Crystal, Symmetry, Case, Functional, Remark, Result
GaSCl, "P2_1/m, no. 11", -, HSE06+D3, -, calculated electronic band gap 3.99 eV
ordered GeS0.5Te0.5, "R-3m, no. 166", -, DFT-r2SCAN, without LO-TO splitting, highest Γ-point phonon frequency 233 cm⁻¹
Ba4N2HI, "R-3m, no. 166", "uniaxial strain ∥ [0001]: +2.25%, transverse dimensions constant", r2SCAN+rVV10, -, calculated electronic band gap 1.41 eV
ScAlSi, I41md, -, DFT-PBEsol, -, formation energy -0.45 eV per atom
CdI2-type hafnium diselenide, -, -3.6% (0001) biaxial strain, rVV10, without LO-TO splitting, highest Γ-point phonon frequency 222 cm⁻¹
SnPS3, "R-3, no. 148", -1% uniaxial strain parallel to [11-20], TASK, -, calculated electronic band gap 2.19 eV
AgPdSr2, "R3m, no. 160", -, DFT-PBEsol, without LO-TO splitting, highest Γ-point phonon frequency 183 cm⁻¹
GaRuMg, "Pmmm, no. 47", -, DFT-HSE06, -, V/N 17.9 Å³ per atom
AgBa2P, "R3m, no. 160", -, DFT (LDA), -, elastic-constant Debye temperature TD 170.7 K
GaCu6Ge, "P-6m2, no. 187", -, DFT-PBEsol, -, calculated electronic band gap 0.00 eV
ordered Al2Se1.5S1.5, "P1, no. 1", -, PBE0, -, V/N 23.8 Å³ per atom
PtTiSSe3, "Pm, no. 6", -0.75% (100) biaxial strain, BEEF-vdW, -, E(ε) − E(0) 1.098 meV per atom; mean in-plane stress σ∥ (positive = tensile) -0.960 GPa
Al5Zn3, "R-3m, no. 166", -, DFT-PBEsol, -, electron-phonon resistivity at 300 K 4.9 μΩ-cm
Al2TeSe, R3m, -, r2SCAN+rVV10, -, hole effective mass (harmonic mean over directions) 0.421 m_e
rubidium hexafluoroiridate(V) (RbIrF6), "R-3m, no. 166", constrained to the KIrF6 lattice, DFT-HSE06, -, net magnetic moment μ 0.25 μB per atom
Al4SbBi3, "P-43m, no. 215", -, HSE12s, -, conduction-band effective mass 0.04 m_e